First-principles data

atomic zinc adsorbed on iridium (111) / rev-vdW-DF2 / shortest bond from adsorbate Zn to surface Ir 2.55 Å